DFT-LDA run on SrFe2Sb2 (space group P-3m1) finished: volume = 22.1 Å³ per atom